compound & space group & case & theory & remark & top optical phonon [cm-1] \\
\hline
GaCa$_4$P & P4/mmm & - & GGA-PBEsol & without LO-TO splitting & 207 \\
Zn$_4$BeSeTe$_4$ & Imm2 & biaxially strained by +1.5% in the (100) plane & r2SCAN meta-GGA & without LO-TO splitting & 456 \\
H & P6$_3$/mmc & at a pressure of 4 GPa & DFT-LDA & without LO-TO splitting & 4181 \\
HfTiGe4 & Amm2 & +2.4% biaxial strain in the (001) plane, other dimensions held & PET-OMat-S (machine-learned potential) & without LO-TO splitting & 223 \\
TiS$_2$ & P6$_3$mc & biaxially strained by +1.6% in the (0001) plane & DFT-LDA & without LO-TO splitting & 390 \\
Ru$_2$Ti & Fd-3m & in the TiCo$_2$ lattice & GGA-PBEsol & without LO-TO splitting & 533 \\
CuF3 & R-3c & +2.4% biaxial strain in the (10-10) plane, other dimensions held & PET-OMAD-S+D3(BJ) (machine-learned potential) & without LO-TO splitting & 555 \\
CuAgBa$_2$ & R3m & biaxially strained by -2% in the (11-20) plane & GGA-PBEsol & without LO-TO splitting & 159 \\